{"formula": "Nb3V8Sb", "sg": "P3m1", "xc": "DFT (r2SCAN)", "states at the Fermi level [per eV per atom]": 1.07}